We ran PBE on KScBr4 in Cmmm and found that its longest center-to-vertex distance in the Br coordination polyhedron is 2.744 Å.

We ran PBEsol on Na4AgF3Br2 in Immm, orthorhombic (uniaxial strain ε = -1% along [010]) and found that its longest center-to-vertex distance in the Br coordination polyhedron is 3.039 Å and its mean lateral strain ε_lat is 0.204 %.

We ran PBEsol on Li4Cl3Br in C2/m (+1.5% biaxial strain in the (001) plane) and found that its longest center-to-vertex distance in the Br coordination polyhedron is 2.681 Å and its out-of-plane strain normal to (001) is -0.904 %.

When SnBr2 in Pnma, orthorhombic (-1.2% biaxial strain parallel to (001)) is calculated with rev-vdW-DF2, the longest center-to-vertex distance in the Br coordination polyhedron is 2.921 Å and the out-of-plane strain normal to (001) is 1.482 %.

We ran rev-vdW-DF2 on SeBr in Aea2 (+0.8% biaxial strain in the (010) plane) and found that its longest center-to-vertex distance in the Br coordination polyhedron is 2.465 Å and its out-of-plane strain normal to (010) is -0.362 %.

When Cd3Br4Cl2 in P-1, triclinic is calculated with r2SCAN+D3(BJ), the longest center-to-vertex distance in the Br coordination polyhedron is 2.787 Å.

When Cs2Pb2ClBr5 in Fmm2, orthorhombic (-1.6% biaxial strain parallel to (010)) is calculated with PBEsol, the longest center-to-vertex distance in the Br coordination polyhedron is 2.999 Å and the out-of-plane strain normal to (010) is 0.779 %.

When Ti2NBr in Pmm2, orthorhombic (+1.5% biaxial strain parallel to (001)) is calculated with PBE, the longest center-to-vertex distance in the Br coordination polyhedron is 3.394 Å and the out-of-plane strain normal to (001) is -0.805 %.

When Ru2Cl5Br in Amm2, orthorhombic (+1.5% biaxial strain parallel to (001)) is calculated with PBE+D3(BJ), the longest center-to-vertex distance in the Br coordination polyhedron is 2.484 Å and the out-of-plane strain normal to (001) is -0.818 %.

When Cs3Cl2Br in Immm (-1.2% uniaxial strain along [100]) is calculated with PBEsol, the longest center-to-vertex distance in the Br coordination polyhedron is 3.569 Å and the mean lateral strain ε_lat is 0.429 %.

We ran PBE+D3(BJ) on In2PBr in Pmn21 and found that its longest center-to-vertex distance in the Br coordination polyhedron is 2.759 Å.